Calculated properties

According to HISS, a neutral V(Ca) center (site 2 of 3) in monoclinic Ca₅As₄P₄ [C2/m, No. 12] (26-atom supercell) (remark: doubtful) has a computed gap between filled and empty levels of 0.517 eV.
According to PBEsol+U, Ni substituting for Ir (site 2 of 2) in SrIr2P2 [P32] (1 in 18) has a computed gap between filled and empty levels of 0.000 eV.
According to r²SCANh, Hg7STe6 [I-4m2] has a computed gap between filled and empty levels of 0.096 eV.
According to PBE0-1/3, elpasolite Cs₂KCuF₆ has a computed gap between filled and empty levels of 6.325 eV and a largest spin moment on one atom of 1.371 μB.
According to HSE, Er substituting for Sn in 4H-SnS2 (1 in 8) has a computed gap between filled and empty levels of 0.000 eV and a largest spin moment on one atom of 2.994 μB.
According to GGA-PBEsol, a Zr(Ta) center in triclinic ordered Ta₀.₂₅Nb₀.₇₅P [P1, No. 1] (1 out of 4) has a computed gap between filled and empty levels of 0.000 eV.
At the DFT-LDA level, a Ta(Hf) center (site 3 of 4) in monoclinic ordered HfS₀.₂₅Se₁.₇₅ [Pm, No. 6] (1 out of 8) (remark: doubtful: the moment doesn't fit the electron count, so bands are partly filled on this k-mesh) shows a computed gap between filled and empty levels of 0.000 eV.
At the HISS level, a neutral V(P) center (site 2 of 6) in rhombohedral GaAl₆P₆As [R3m, No. 160] (42-atom supercell) shows a computed gap between filled and empty levels of 0.000 eV.
According to HISS, a neutral Hᵢ center in double perovskite LiLa₂RuO₆ (40-atom supercell) (remark: not the ground state) has a computed gap between filled and empty levels of 1.998 eV, a net spin moment of the cell of 11 μB and a largest spin moment on one atom of 1.940 μB.
According to DFT-LDA, hexagonal WMo₂VTe₈ [P6̄m2, No. 187] (remark: doubtful: the moment doesn't fit the electron count, so bands are partly filled on this k-mesh) has a computed gap between filled and empty levels of 0.000 eV.
At the PBE0 level, Bi substituting for Sn in BaHgSnS4 [Ama2] (1 in 4) shows a computed gap between filled and empty levels of 1.550 eV, a net spin moment of the cell of 1 μB and a largest spin moment on one atom of 0.217 μB.
According to GGA-PBEsol, a neutral Si vacancy (site 1 of 2) in LuSi2NbO8 [I-4] (60-atom cell) has a computed gap between filled and empty levels of 0.299 eV.
At the r²SCAN level, Ga substituting for Ge (site 7 of 9) in Sn4Ge9Si3 [P1] (1 in 18) shows a computed gap between filled and empty levels of 0.000 eV.
According to TM, an Al(Ge) center (site 5 of 5) in monoclinic Sn₃Ge₅Si₄ [Cm, No. 8] (1 out of 15) has a computed gap between filled and empty levels of 0.000 eV.
According to MS0, In4Ga4Te7I [P1] (middle pair) has a computed gap between filled and empty levels of 0.000 eV.
According to r²SCAN, a neutral V(Cd) center (next to 4 Te) in monoclinic Cd₃Hg₃S₂Te₄ [Pm, No. 6] (24-atom supercell) has a computed gap between filled and empty levels of 0.000 eV.
According to PBEsol+D3(BJ), cubic Si₃As₄ [P4̄3m, No. 215] has a computed gap between filled and empty levels of 0.133 eV.
According to r²SCAN+SOC, a K(W) center in C40 tungsten disilicide (1 out of 9) has a computed gap between filled and empty levels of 0.000 eV.
According to HSE, a neutral V(N) center (next to 1 In and 5 Y) in tetragonal YScInN₃ [P4/nmm, No. 129] (48-atom supercell) has a computed gap between filled and empty levels of 0.000 eV.
At the HSE level, a Te(Sb) center (site 2 of 2) in orthorhombic In₄Ga₄As₅Sb₃ [Amm2, No. 38] (1 out of 6) shows a computed gap between filled and empty levels of 0.000 eV.
According to GAM, trigonal InGa₃PAs₃ [P3m1, No. 156] has a computed gap between filled and empty levels of 0.000 eV.
At the GGA-PBEsol level, an As(S) center (site 2 of 4) in monoclinic Cd₈S₄SeTe₃ [Pm, No. 6] (1 out of 8) shows a computed gap between filled and empty levels of 0.000 eV.
According to MS-PBEl, trigonal Ga₆P₄AsSb [P3m1, No. 156] has a computed gap between filled and empty levels of 0.093 eV.
At the HSE level, Ge substituting for Al in a sheet of MgAl2Se4 (1 in 8) shows a computed gap between filled and empty levels of 0.000 eV.